Calculated properties

r2SCAN gives an O atom (neighbours Ga at 1.85 Å (which has 4 O), Zn at 1.94 Å (4 O), In at 2.15 Å (4 O); 2.47 Å from the defect) at an O vacancy (charge +2; the missing O was bonded to 1 In, 1 Ga and 1 Zn; nearest metals In at 2.3 Å, Zn at 2.4 Å, Ga at 2.8 Å, In at 3.1 Å and Ga at 3.4 Å) in InGaZnO4 (amorphous, low density, 5.24 g/cm³) (remark: not checked against measurements; a learned potential made the glass; without the cell's charged background, about 0.2 eV higher per unit of positive charge; with the core hole its sign may differ) an initial-state ΔBE(O 1s) vs. the O mean in the defect-free film of 0.93 eV and a defect-induced initial-state shift in the O 1s binding energy of the same atom of 1.24 eV.